Simulation summary

formula  symmetry  method  lowest zone-center optical phonon frequency (negative if imaginary) [cm-1]
orthorhombic BiLa4Mg4P3O2  Amm2  DFT-PBEsol  72.43